{"formula": "aluminum diboride", "sg": "P6/mmm", "xc": "PET-OMat-S (machine-learned potential)", "volume per atom [Å^3/atom]": 8.6}
{"formula": "LiBaAlSb2", "sg": "I-4m2", "xc": "SOGGA11", "directional harmonic mean hole mass ⟨1/m_h*⟩⁻¹ [m0]": 0.396}
{"formula": "Ba3CaSi8", "sg": "R32", "xc": "HISS", "volume per atom [Å^3/atom]": 24.1}
{"formula": "SrCaLa2Pt", "sg": "P4/mmm", "xc": "DFT-PBEsol", "density of states N(E) averaged over approximately E_F ± 0.2 eV [states/eV per atom]": 1.092, "isotropic shear modulus μ (Hill approximation) [GPa]": 16.52, "VRH-averaged elastic modulus E [GPa]": 43.33, "elastic stiffness constant C11 [GPa]": 77.04, "elastic stiffness constant C12 [GPa]": 32.46, "elastic stiffness constant C13 [GPa]": 18.57}